MnAu2Al (P4/mmm) was studied in DFT-HSE06 (remark: not the ground state), where its D(E) averaged from about 0.4 eV below to about 0.4 eV above EF equals 0.289 states/eV per atom, its DOS spin polarization near EF equals -22.30 % and its maximum local spin moment equals 4.441 μB. Within r2SCAN+rVV10, the (100) surface of CaCo2SiP (I4mm) (3.8 Å film) is found to have a D(E) averaged from about 0.2 eV below to about 0.2 eV above EF of 0.684 states/eV per atom.